a-HfO<sub>2</sub> slab with 6.7 surface OH per nm², reaction O-H* + Hf(NO3)4 → O-Hf(NO3)3* + HNO3 at a full inhibitor layer of (dimethylamino)trimethylsilane (bound by SiMe3(NMe2) + H* → SiC3H9* + C2H7N; 2.5 per nm²), less one molecule per cell,, 1.19 nm² of surface per supercell | HSE06-D3(BJ)//r²SCAN+rVV10 (remark: not checked against measurements; from a constrained structure, not a true saddle; one patch of a glass that a learned potential made; the true top may be higher) | transition-state level, with the zero of energy at the separated reactants -0.65 eV | reaction barrier from the adsorbed state 1.37 eV | ΔE‡ shift of the TS level by the inhibitor (inhibited − uninhibited, best site on each) 0.84 eV